Simulation summary

Task: estimate the DFT-r2SCAN result for La3Te2S (I4/mmm) (remark: doubtful: the cell and its end members may not have kept one structure).
Answer: mixing energy relative to LaTe and LaS in the Fm-3m structure 61.45 meV/atom

Q: What does WC give for La3TeS2 (I4/mmm) (remark: doubtful: the cell and its end members may not have kept one structure)?
A: The mixing energy relative to LaTe and LaS in the Fm-3m structure is 100.8 meV/atom.